- Nb₂TiSiC₄ (space group P3m1): GGA-PBEsol elastic constant C33 332.5 GPa, elastic constant C44 43.64 GPa, Poisson's ratio (Hill average) 0.346, longitudinal speed of sound in a polycrystal 7.500 km/s, transverse speed of sound in a polycrystal 3.641 km/s, elastic Debye temperature 521.4 K
- KBeAs (space group P-6m2): GGA-PBEsol hole mass (harmonic mean over directions) 0.372 m_e, shear modulus (Hill average) 31.67 GPa, Young's modulus (Hill average) 75.94 GPa, elastic constant C11 125.0 GPa, elastic constant C12 29.22 GPa
- InGaPAs (space group P3m1), +1.6% biaxial strain in the (10-10) plane, other dimensions held: GFN1-xTB (tight binding) energy relative to the unstrained cell 5.871 meV/atom, mean in-plane stress, positive in tension 2.326 GPa
- Sr₆SSe₃Te₂ (space group C2/m): AM05 (remark: doubtful: it includes the strain energy of another functional's geometry) formation energy -1.90 eV/atom
- Ge₅SSe₂Te₂ (space group R3m): HSE formation energy -0.10 eV/atom
- lithium scandium oxide (LiScO₂) (space group I4̄2d): MGGAC hole mass (harmonic mean over directions) 3.171 m_e
- Ni₅In (space group Cmmm): LDA calculated band gap 0.00 eV
- TaNiGa (space group F4̄3m): HSE lattice constant a 5.696 Å, density 11.12 g/cm³, mean distance to the nearest neighbour 2.466 Å, shortest distance from Ga to its first shell of neighbours 2.466 Å, longest distance from Ga to its first shell of neighbours 2.466 Å
- GeZr₂O₆ (space group Cm): r²SCAN static dielectric constant 22.8
- ordered Mg₀.₅Hg₀.₅O (space group Pmmn): r2SCANh (remark: doubtful) calculated smallest direct gap 0.760 eV
- NiInAs (space group P4/nmm): SevenNet-l3i5 (machine-learned potential) (remark: without LO-TO splitting) highest zone-center phonon frequency 192 cm-1
- Sn₃S₅Se (space group Cm): HSEsol calculated band gap 1.81 eV
- YTaC2 (space group R-3m): HSE volume 13.0 Å³/atom
- ordered Ba₀.₈Sr₀.₂Te (space group R3̄m), +1.2% uniaxial strain along [0001]: r2SCAN+D4 calculated smallest direct gap 2.388 eV
- MgCu₂SnTe₄ (space group I4̄): GGA-PBEsol shear modulus (Hill average) 17.81 GPa, Young's modulus (Hill average) 47.63 GPa, elastic constant C11 63.87 GPa, elastic constant C12 41.51 GPa, elastic constant C13 40.92 GPa, elastic constant C33 63.28 GPa
- ZrTiCo₂Cu₂In₂ (space group P4̄m2), +1.6% biaxial strain in the (110) plane: HSE volume 15.1 Å³/atom